With revTPSS, we obtain for a neutral Sn-on-Pb antisite (site 3 of 4) in Pb<sub>4</sub>Sn<sub>3</sub>S<sub>7</sub> in Cm (42-atom cell, from the pure elements) (remark: doubtful: it includes the strain energy of another functional's geometry) an E<sub>f</sub> of 0.23 eV. With DFT-PBEsol, we obtain for the (11-20) surface of CdZn4S2Te3 in R3m (4.2 Å film) a γ<sub>surf</sub> of 0.26 J m⁻². With DFT-HSE06, we obtain for Zr<sub>3</sub>In<sub>2</sub>Al in P4/mmm a density of states within about 0.4 eV of the Fermi energy of 0.506 states/eV per atom. Calculations on the Ga<sub>2</sub>AlB<sub>2</sub>P<sub>5</sub> (010) surface in Cm (3.5 Å film) with r2SCAN+D4 yield an E<sub>vac</sub> − E<sub>VBM</sub> of 5.83 eV. Calculations on BaCoAuP in P4/nmm with SevenNet-l3i5 (machine-learned potential) yield an elastic tensor component C<sub>44</sub> of 13.86 GPa, a Voigt-Reuss-Hill Poisson ratio ν<sub>VRH</sub> of 0.326, a speed of sound (longitudinal, polycrystalline) of 3.416 km/s, a transverse sound velocity v<sub>t</sub> of the polycrystalline aggregate of 1.735 km/s and an elastic Debye temperature θ<sub>D</sub> of 207.3 K. With HISS, we obtain for a Sb dopant on a Bi site in FeBi<sub>2</sub>O<sub>6</sub> in P4<sub>2</sub>/mnm (1 in 8) a total magnetization of the cell of 10.67 μ_B and a maximum spin magnetic moment on a single atom of 3.936 μ_B. Calculations on a Fe dopant on a Ru site in MnRuNiAl in F-43m (1 in 8) with rMS-RPBEl yield a density of states within about 0.4 eV of the Fermi energy of 0.584 states/eV per atom, a spin polarisation of the electronic states near the Fermi level of 80.44 %, a total magnetization of the cell of 32.1 μ_B and a maximum spin magnetic moment on a single atom of 3.274 μ_B. With HSE06+D3, we obtain for a freestanding sheet of WMoSSe<sub>3</sub> in P2<sub>1</sub>/m (4 layers) an electron affinity χ of 3.63 eV. Calculations on the (110) surface of ZrPdAg in I4mm (12.3 Å film) with r2SCAN+SOC yield a vacuum work function of 4.26 eV. Calculations on Hf2PdSi2 in C2/m with DFT-HSE06 yield a density of states within about 0.2 eV of the Fermi energy of 0.301 states/eV per atom. With DFT-HSE06, we obtain for the (100) surface of V5Ir in Cmmm (4.3 Å film) a calculated band gap of 0.00 eV. With DFT-r2SCAN, we obtain for Bi substituting for Se (next to 4 Zn) in Cd2Zn2SSe3 in P3m1 (1 in 12) (remark: doubtful: the moment doesn't fit the electron count, so bands are partly filled on this k-mesh) a total magnetization of the cell of 0.778 μ_B and a maximum spin magnetic moment on a single atom of 0.194 μ_B. With r2SCAN+SOC, we obtain for a neutral N interstitial in Sr2Cu4GeAs3 in P-4m2 (30-atom cell) a density of states within about 0.4 eV of the Fermi energy of 0.299 states/eV per atom. Calculations on a (110)-oriented film of ScAu (about 14 Å thick, with Ti for the outermost Sc) with DFT-r2SCAN yield a density of states within about 0.2 eV of the Fermi energy of 0.754 states/eV per atom, a spin polarisation of the electronic states near the Fermi level of 28.02 % and a maximum spin magnetic moment on a single atom of 1.488 μ_B. With DD-r2SCANH, we obtain for a Bi dopant on a Se site in ordered MgSe<sub>0.5</sub>Te<sub>0.5</sub> in R3m (1 in 16) (remark: doubtful) a calculated maximum gap around the Fermi energy of 1.957 eV. With SG4, we obtain for the neutral Ni vacancy (site 2 of 3) in TaNi<sub>7</sub> in P-6m2 (24-atom cell) a density of states within about 0.4 eV of the Fermi energy of 1.374 states/eV per atom. Calculations on the NaBi<sub>2</sub>NbO<sub>6</sub> (010) surface in P2<sub>1</sub>/c (6.0 Å film) with r2SCAN+D3(BJ)-ATM yield a calculated direct band gap of 3.477 eV. With PBEsol+U, we obtain for an In dopant on a Zn site in MgHg<sub>2</sub>Zn<sub>2</sub>Se<sub>5</sub> in I-4m2 (1 in 10) a calculated maximum gap around the Fermi energy of 0.318 eV and a calculated E<sub>LUMO</sub> − E<sub>HOMO</sub> of 0.000 eV. Calculations on Ba<sub>4</sub>Pd<sub>4</sub>Li<sub>3</sub>AgZn<sub>4</sub> in R3m with DFT-r2SCAN yield a density of states within about 0.4 eV of the Fermi energy of 0.496 states/eV per atom and a BaPdAgZn–BaPdLiZn mixing energy (R3m endmembers as reference) of -4.751 meV atom⁻¹. With BEEF-vdW, we obtain for a Zr dopant on an Y site (6-fold site) in Y<sub>5</sub>In<sub>3</sub> in C2/c (1 in 20) (remark: doubtful: the average over energy may be far from the value at the Fermi level itself, and can even change the other way) a density of states within about 0.4 eV of the Fermi energy of 1.041 states/eV per atom. Calculations on Y<sub>4</sub>BiTe<sub>3</sub> in I4/mmm with MACE-MPA-0 (machine-learned potential) (remark: without LO-TO splitting) yield a highest-frequency Γ mode without LO–TO splitting of 154 cm⁻¹. Calculations on the MgZn<sub>2</sub>F<sub>6</sub> (10-10) surface in P-31m (8.8 Å film) with vdW-DF3-opt2 yield an E<sub>vac</sub> − E<sub>VBM</sub> of 8.18 eV. With DFT-HSE06, we obtain for Fr<sub>2</sub>NaAgS<sub>2</sub> in C2/m a calculated band gap of 2.44 eV. Calculations on CsNa<sub>2</sub>F<sub>3</sub> in Immm with DFT-r2SCAN (remark: doubtful) yield a m<sub>h</sub>* (harmonic average over directions) of 2.539 mₑ.